r2SCAN predicts that a (114)-oriented In$_{12}$ScY$_{3}$ surface (P4/mmm) (terminated by In12ScY3 over In12ScY3) has a surface energy of 0.71 J/m2.
r2SCAN gives a (100)-oriented half-Heusler BiNiSc surface (terminated by ScBi over Ni, from the bulk band edges) a conduction band minimum below the vacuum level of 3.32 eV.
r2SCAN predicts that Au as a dilute alloying solute in C14 Mn$_{2}$Nb (remark: it replaces Mn) has a solution energy E$_{sol}$ at solute saturation of 0.82 eV and a misfit volume ΔV of 6.6 Å³ per solute atom.
r2SCAN+rVV10 with HSE06 band edges predicts that silver on the cadmium site in Ag$_{2}$CdSe$_{4}$Si (I$\bar{4}$2m) (at the allowed chemical potentials that minimize its formation energy) (remark: further charges may be stable) has a formation energy (E$_{F}$ = E$_{g}$/2) of 0.02 eV.
r2SCAN+U gives β-MnO$_{5}$Te$_{2}$ a Te–O nearest-neighbor distance of 1.86 angstrom and a Mn–O nearest-neighbor distance of 2.16 angstrom.
r2SCAN+rVV10 with HSE06 band edges gives a tellurium-on-antimony substitution in ClInS$_{4}$Sb$_{2}$ (C2/m) (4i, frac. coords. 0.2 0 0.1, growth conditions minimizing the defect's E$_{form}$) an E$_{f}$(q = +1, E$_{F}$ = E$_{VBM}$) of -0.75 eV and an E$_{f}$(q = -1, E$_{F}$ = E$_{VBM}$) of 2.21 eV.
r2SCAN with HSE06 band edges gives a lithium vacancy defect in LiNbO$_{2}$ (lithium niobite) (R3m) (at the allowed chemical potentials that minimize its formation energy) an E$_{f}$(q = 0, E$_{F}$ = E$_{VBM}$) of 0.59 eV and an E$_{f}$(q = -1, E$_{F}$ = E$_{VBM}$) of 0.64 eV.
r2SCAN gives a (100)-oriented Fe$_{3}$O$_{12}$RuSr$_{4}$ surface (P4/mmm) (terminated by a half-occupied layer of O over Sr$_{2}$FeRuO$_{2}$) a workfunction of 5.14 eV.
HSE06 predicts that a defect pair of fluorine at an interstitial site and a fluorine-on-oxygen substitution in InGaZnO$_{4}$ (IGZO) (P2/m) (alloy in an ordered configuration) (remark: F_i can rearrange into a lower defect) has a binding energy of the complex ((F$_{\mathrm{O}}$–F$_{\mathrm{i}}$)$^{1+}$ formed from F$_{\mathrm{O}}^{1+}$ + F$_{\mathrm{i}}^{0}$, positive means attraction) of 0.45 eV and a binding energy of the complex ((F$_{\mathrm{O}}$–F$_{\mathrm{i}}$)$^{0}$ formed from F$_{\mathrm{O}}^{1+}$ + F$_{\mathrm{i}}^{1-}$, positive means attraction) of 0.88 eV.
r2SCAN gives a (10$\bar{1}$0)-oriented O$_{6}$PtSbSr surface (P312) (terminated by SrO$_{2}$ over Pt) a workfunction of 4.37 eV.
r2SCAN gives a (010)-oriented AsFO$_{4}$Zr surface (C2/m) (terminated by O over ZrAsO$_{2}$F) an outward shift δz of outer O atoms with respect to mid-slab of -0.05 angstrom.
r2SCAN with HSE06 band edges gives a praseodymium-on-strontium substitution in monoclinic strontium aluminate (2a (0.2, 0, 0.03), allowed μ$_{i}$ giving the lowest defect ΔH$_{f}$) (remark: further charges may be stable) a formation energy (E$_{F}$ = E$_{g}$/2) of -1.02 eV.
r2SCAN+U gives the (11-20) surface of La7Mo7O30 (R-3) (ending in O over O and La) an outward shift δz of outer O atoms with respect to mid-slab of -0.10 angstrom.
r2SCAN predicts that a neutral lanthanum vacancy defect in AlLaSi$_{2}$ (P$\bar{3}$m1) (μ_La at the La-rich limit) has a defect formation enthalpy ΔH$_{f}$ of 3.95 eV.
HSE06 gives C on O's site in cotunnite HfO2 (Pnma) (site 4c at 0.48 0.25 0.84) (remark: further charges may be stable) a transition level ε(1−/2−) measured from the VBM of 3.16 eV and a transition level ε(1−/2−) measured down from the CBM of 1.82 eV.
HSE06 gives a (023)-oriented Cu$_{2}$Mg$_{7}$O$_{9}$ surface (P$\bar{1}$) (terminated by Cu$_{2}$Mg$_{7}$O$_{9}$ over Cu$_{2}$Mg$_{7}$O$_{9}$, from the bulk band edges) a conduction band minimum below the vacuum level of 1.81 eV.
r2SCAN+rVV10 predicts that stannite Cu$_{2}$SiTe$_{4}$Zn has an energy above the ground-state hull of 11 meV/atom, an energy of cohesion of 3.30 eV atom⁻¹, a volumetric mass density of 5.80 g/cm³ and a formation energy per atom including spin-orbit coupling of -0.197 eV atom⁻¹. Measurements on Cu2SiTe4Zn (I-42m) find a density of 5.77 g/cm³ (stannite, 300 K, X-ray).
r2SCAN gives a (10$\bar{1}$4)-oriented O3-sodium titanium disulfide surface (R$\bar{3}$m) (terminated by S over NaTi) a surface energy of 0.37 J/m2.
r2SCAN gives a disordered solid solution of LaV$_{0.5}$As$_{0.5}$O$_{4}$ (P2$_{1}$/c) a ΔH$_{mix}$ of -0.1 meV/atom, an interaction parameter of mixing Ω$_{mix}$ of -0.003 eV per shared site, a volumetric mass density of 5.29 g/cm³ and a relative volume of mixing ΔV$_{mix}$/V$_{Vegard}$ of 0.0 %.
HSE06 gives the (110) surface of Sr3Al2P4 (C2/c) (ending in Sr over P, from the bulk band edges) a conduction band minimum below the vacuum level of 1.55 eV.
r2SCAN with HSE06 band edges predicts that a native aluminum interstitial in ferroelectric barium aluminate (remark: further charges may be stable) has a transition level ε(3+/1+) measured from the VBM of 4.34 eV, a transition level ε(3+/1+) measured down from the CBM of 1.46 eV, a transition level ε(1+/0) measured from the VBM of 4.95 eV and a transition level ε(1+/0) measured down from the CBM of 0.85 eV.
r2SCAN+rVV10 predicts that a (001)-oriented InSTe surface (P2$_{1}$/c) (terminated by InSTe over InSTe) has a surface energy of 0.41 J/m2.
r2SCAN gives a (001)-oriented B$_{6}$Ba$_{7}$FeO$_{18}$ surface (P$\bar{1}$) (terminated by BO over BaO$_{2}$, from the bulk band edges) a VBM depth below vacuum of 5.58 eV.
HSE06 predicts that a nitrogen-on-oxygen substitution in UO$_{2}$Cl$_{2}$ (uranyl chloride) (Pnma) (Wyckoff site 4c, atomic coordinates 0.33, 0.25, 0.29) has a transition level ε(3+/2+) measured from the VBM of 0.05 eV, a transition level ε(3+/2+) measured down from the CBM of 3.38 eV, a transition level ε(0/1−) measured from the VBM of 0.85 eV and a transition level ε(0/1−) measured down from the CBM of 2.58 eV.
HSE06 gives the (33-1) surface of HgZn2Se3 (Cc) (ending in Se over HgZn2Se2, from the bulk band edges) a conduction band minimum below the vacuum level of 4.61 eV.
r2SCAN with HSE06 band edges predicts that a fluorine-on-sulfur substitution in RhS$_{3}$Sb (Pnma) (Wyckoff site 4c, atomic coordinates 0.17, 0.25, 0.49) has a 0–0 transition energy for electron capture starting from charge state 0 of 0.66 eV and an E$_{rel}$ (e⁻ capture at q = 0) of 0.51 eV.
r2SCAN with HSE06 band edges gives a nickel-on-zinc substitution in AlAsSeZn (R3m) (at the allowed chemical potentials that minimize its formation energy) a formation energy (E$_{F}$ = E$_{g}$/2) of 1.16 eV.
r2SCAN gives a (11$\bar{4}$)-oriented Cu$_{10}$Hg$_{3}$S$_{20}$Sn$_{5}$Zn$_{2}$ surface (C2) (terminated by Cu$_{10}$S$_{10}$ over Hg$_{3}$Zn$_{2}$Sn$_{5}$S$_{10}$) a workfunction of 5.65 eV.
r2SCAN gives the (110) surface of B2 CoAl (Pm-3m) (ending in CoAl over CoAl) a workfunction of 4.99 eV.
r2SCAN predicts that a (110)-oriented β-protactinium trihydride surface (terminated by 2 H over Pa) has a workfunction of 2.64 eV.
r2SCAN predicts that the (100) surface of BaTi2O5 (C2/m) (ending in O over TiO, from the bulk band edges) has a VBM depth below vacuum of 6.10 eV.
r2SCAN gives Rh as a dilute alloying solute in MoB-type tungsten monoboride (remark: it replaces W; with a chemical potential of -0.41 eV for the replaced atom) a solution enthalpy referenced to the pure solute element of 0.45 eV.